Computed values

In-Ga-Zn oxide (amorphous, 2:1:1 metal atomic ratio), In atom (with a share of the trapped electrons; neighbours O at 2.14, 2.23, 2.23 and 2.54 Å; nearest metal Ga at 2.80 Å; 1.75 Å from the defect) at an O vacancy with one H 2.1 Å away (charge -1; as H on metal; the missing O was bonded to 2 In and 1 Ga; the metals nearest to the vacant site are Ga at 1.5 Å, In at 1.7 Å, In at 2.3 Å, Ga at 3.8 Å and In at 3.9 Å) / DFT (r2SCAN) (remark: such values missed their lab check, which had only other elements; a learned potential made the glass; metals trap two of the electrons, and in HSE06 such forms are almost never as stable as charge +1) / nuclear quadrupole interaction constant C_Q(¹¹⁵In): -367 MHz / quadrupole asymmetry parameter η: 0.32
In-Ga-Zn oxide (amorphous, 2:3:1 metal atomic ratio), In atom (bonded to 5 O; to 6 O without the defect; 2.34 Å from the defect) at an O vacancy (charge +2; the missing O was bonded to 4 In; nearest metals In at 2.0 Å, In at 2.3 Å, In at 2.3 Å, In at 2.4 Å and Ga at 3.8 Å) / HSE06 on r2SCAN geometries (remark: such values missed their lab check, which had only other elements; a learned potential made the glass; includes a lasting rearrangement of the glass) / nuclear quadrupole interaction constant C_Q(¹¹⁵In): -101 MHz
In-Ga-Zn oxide (amorphous, 10:1:1 metal atomic ratio), In atom (bonded to 5 O and 1 H; to 6 O without the defect; 2.17 Å from the defect) at an O vacancy holding two H (charge 0; as two H on metals; the missing O was bonded to 3 In and 1 Ga; nearest metals Ga at 1.8 Å, In at 2.3 Å, In at 2.4 Å, In at 2.5 Å and In at 3.6 Å) / DFT (r2SCAN) (remark: such values missed their lab check, which had only other elements; a learned potential made the glass; includes a lasting rearrangement of the glass) / nuclear quadrupole interaction constant C_Q(¹¹⁵In): -178 MHz / quadrupole asymmetry parameter η: 0.86
indium zinc oxide (amorphous, 5 In per 1 Zn), In atom (bonded to 5 O; 2.58 Å from the defect) at interstitial H (charge +1; as a hydroxyl; nearest metals In at 2.6 Å, In at 2.6 Å, In at 2.6 Å, In at 2.8 Å and Zn at 2.8 Å) / DFT (r2SCAN) (remark: such values missed their lab check, which had only other elements; a learned potential made the glass; includes a lasting rearrangement of the glass) / nuclear quadrupole interaction constant C_Q(¹¹⁵In): 127 MHz / quadrupole asymmetry parameter η: 0.62
indium gallium oxide (amorphous, 3 In per 1 Ga), In atom (bonded to 5 O; 3.64 Å from the defect) at interstitial H (charge +1; as a hydroxyl; nearest metals Ga at 2.2 Å, In at 2.6 Å, In at 2.6 Å, In at 2.7 Å and In at 2.7 Å) / LAK on r2SCAN geometries (remark: such values missed their lab check, which had only other elements; a learned potential made the glass) / nuclear quadrupole interaction constant C_Q(¹¹⁵In): 137 MHz
indium zinc oxide (amorphous, 2 In per 1 Zn), In atom (bonded to 5 O; 2.38 Å from the defect) at an O vacancy (charge +2; the missing O was bonded to 4 In and 1 Zn; nearest metals In at 2.3 Å, In at 2.3 Å, Zn at 2.4 Å, In at 2.4 Å and In at 2.5 Å) / DFT (r2SCAN) (remark: such values missed their lab check, which had only other elements; a learned potential made the glass) / nuclear quadrupole interaction constant C_Q(¹¹⁵In): 207 MHz / quadrupole asymmetry parameter η: 0.50
amorphous In-Ga-Zn oxide (In:Ga:Zn = 2:1:2), In atom (bonded to 5 O; to 4 O without the defect; 3.21 Å from the defect) at an O vacancy (charge +2; the missing O was bonded to 3 In and 1 Zn; nearest metals Zn at 2.0 Å, In at 2.2 Å, In at 2.6 Å, Zn at 2.8 Å and In at 3.2 Å) / HSE06 on r2SCAN geometries (remark: such values missed their lab check, which had only other elements; a learned potential made the glass) / nuclear quadrupole interaction constant C_Q(¹¹⁵In): -215 MHz
indium zinc oxide (amorphous, 1 In per 1 Zn), In atom (bonded to 6 O at 2.09 to 2.30 Å), pristine structure from quench run 6 / HSE06 on r2SCAN geometries (remark: such values missed their lab check, which had only other elements; a learned potential made the glass) / nuclear quadrupole interaction constant C_Q(¹¹⁵In): -160 MHz
indium gallium oxide (amorphous, 1 In per 1 Ga), In atom (with a share of the trapped electrons; neighbours O at 2.07, 2.09, 2.18 and 2.40 Å; nearest metal In at 2.66 Å; 2.68 Å from the defect) at interstitial H (charge -1; as a hydroxyl; nearest metals Ga at 2.3 Å, Ga at 2.6 Å, In at 2.6 Å, Ga at 2.6 Å and In at 2.7 Å) / LAK on r2SCAN geometries (remark: such values missed their lab check, which had only other elements; a learned potential made the glass; metals trap two of the electrons, and in HSE06 such forms are almost never as stable as charge +1; includes a lasting rearrangement of the glass) / nuclear quadrupole interaction constant C_Q(¹¹⁵In): -331 MHz / quadrupole asymmetry parameter η: 0.58
amorphous In2O3 (a-In2O3), In atom (bonded to 4 O at 1.99 to 2.18 Å), pristine structure from quench run 5 / DFT (r2SCAN) (remark: such values missed their lab check, which had only other elements; a learned potential made the glass) / nuclear quadrupole interaction constant C_Q(¹¹⁵In): -277 MHz / quadrupole asymmetry parameter η: 0.67
In-Ga-Zn oxide (amorphous, 1:1:2 metal atomic ratio), In atom (bonded to 5 O; 3.85 Å from the defect) at an O vacancy (charge 0; the missing O was bonded to 1 In and 2 Zn; nearest metals Zn at 1.6 Å, Zn at 1.6 Å, In at 2.1 Å, Zn at 2.8 Å and In at 3.0 Å) / LAK on r2SCAN geometries (remark: such values missed their lab check, which had only other elements; a learned potential made the glass; the sign means little, as η is near 1) / nuclear quadrupole interaction constant C_Q(¹¹⁵In): -160 MHz
In-Ga-Zn oxide (amorphous, 5:1:3 metal atomic ratio), In atom (bonded to 6 O at 2.07 to 2.64 Å), pristine structure from quench run 6 / DFT (r2SCAN) (remark: such values missed their lab check, which had only other elements; a learned potential made the glass) / nuclear quadrupole interaction constant C_Q(¹¹⁵In): 234 MHz / quadrupole asymmetry parameter η: 0.68
indium gallium oxide (amorphous, 1 In per 2 Ga), In atom (bonded to 6 O; 2.51 Å from the defect) at interstitial H (charge -1; as a hydroxyl; nearest metals In at 2.5 Å, In at 2.5 Å, Ga at 2.5 Å, Ga at 2.6 Å and In at 2.6 Å) / HSE06 on r2SCAN geometries (remark: such values missed their lab check, which had only other elements; a learned potential made the glass; metals trap two of the electrons, and in HSE06 such forms are almost never as stable as charge +1) / nuclear quadrupole interaction constant C_Q(¹¹⁵In): 152 MHz
In-Ga-Zn oxide (amorphous, 4:1:1 metal atomic ratio), In atom (bonded to 6 O; 2.68 Å from the defect) (the higher in coupling of 2 such) at interstitial H (charge +1; as a hydroxyl; nearest metals In at 2.6 Å, In at 2.7 Å, In at 2.7 Å, In at 3.0 Å and In at 3.1 Å) / DFT (r2SCAN) (remark: such values missed their lab check, which had only other elements; a learned potential made the glass) / nuclear quadrupole interaction constant C_Q(¹¹⁵In): 70 MHz / quadrupole asymmetry parameter η: 0.79
amorphous In-Ga-Zn oxide (In:Ga:Zn = 3:1:1), In atom (bonded to 6 O; to 5 O without the defect; 3.15 Å from the defect) at an O vacancy with one H 3.6 Å away (charge -1; as H on metal; the missing O was bonded to 3 In; the metals nearest to the vacant site are Ga at 1.7 Å, In at 1.7 Å, In at 2.3 Å, In at 3.1 Å and In at 3.1 Å) / HSE06 on r2SCAN geometries (remark: such values missed their lab check, which had only other elements; a learned potential made the glass; it may ionize in a larger cell; metals trap two of the electrons, and in HSE06 such forms are almost never as stable as charge +1) / nuclear quadrupole interaction constant C_Q(¹¹⁵In): 316 MHz
In-Ga-Zn oxide (amorphous, 1:2:1 metal atomic ratio), In atom (bonded to 5 O; to 6 O without the defect; 2.63 Å from the defect) at an O vacancy (charge +2; the missing O was bonded to 1 In, 1 Ga and 2 Zn; nearest metals Ga at 2.5 Å, In at 2.6 Å, Zn at 2.6 Å, Zn at 3.4 Å and Ga at 3.5 Å) / LAK on r2SCAN geometries (remark: such values missed their lab check, which had only other elements; a learned potential made the glass) / nuclear quadrupole interaction constant C_Q(¹¹⁵In): 169 MHz